DFT results

* B1 LuTe: r2SCAN+rVV10 crystallographic density D_x 9.26 g cm⁻³, E_coh 4.78 eV atom⁻¹, electronic density of states at the Fermi level N(E_F) 0.535 per eV per atom